Calculated properties

alpha-beryllia, B at the Be position, charge -3 / r2SCAN (remark: such values missed their lab check, which had only other elements; functionals differ on Be's initial-state shifts) / initial-state Be 1s binding-energy shift from the perfect crystal (one atom 2.6 Å from the defect's centre) -1.95 eV / initial-state Be 1s binding-energy shift from the perfect crystal (one atom 3.0 Å from the defect's centre) -1.58 eV / initial-state Be 1s binding-energy shift from the perfect crystal (one atom 3.2 Å from the defect's centre) -1.88 eV